Computed values

| Compound | Symmetry | System | Functional | Remark | eQV_zz/h (⁶⁷Zn) [MHz] | net spin within the atom's Voronoi cell [electrons] |
|---|---|---|---|---|---|---|
| wurtzite zinc(II) oxide | P6_3mc, No. 186 | complex formed by Mg at the Zn position and a Zn monovacancy, charge +1, spin 3/2, about Cs symmetry, nucleus: Zn with 4 O at 1.94 to 2.01 Å, 2.01 Å from the atom with the most spin, mean of 2 alike | PBEsol on HSE06 geometries | - | 10.2 | 0.024 |
| diamond cubic silicon | Fd-3m, No. 227 | complex formed by a Sb substitutional and a Zn substitutional, charge 0, spin 1/2, about Cs symmetry, nucleus: Zn with 3 Si at 2.32 to 2.40 Å and 1 Sb at 2.57 Å, part of the defect, 2.39 Å from the atom with the most spin | DD-PBE0 on HSE06 geometries | probably depends on the cell's size | -25.1 | 0.102 |
| monoclinic IGZO | P2/m, No. 10 | Tc at the Ga position, Ga and Zn ordered in rows, charge +3, spin 1/2, about Cs symmetry, nucleus: Zn with 4 O at 1.91 to 2.07 Å, 3.34 Å from the atom with the most spin, mean of 2 alike | DD-PBE0 on HSE06 geometries | - | 15.3 | 0.001 |